Computed values

compound & system & method & remark & Ga 2p binding energy shift scatter (1σ, 17 sites where the selected atom is Ga) [eV] & In 3d binding energy shift scatter (1σ, 27 sites where the selected atom is In) [eV] \\
\hline
amorphous multicomponent oxide with In, Ga and Zn cations in a mole ratio of 1:2:1 & metal with a share of the trapped electrons at interstitial H (charge -1; with two electrons trapped on metals) & HSE06 ΔSCF on r2SCAN geometries & not checked against measurements; a learned potential made the glass; some sites may ionize in a larger cell; most sites include a lasting rearrangement of the glass; most sites are probably less stable than at charge +1 & 0.39 & 0.35 \\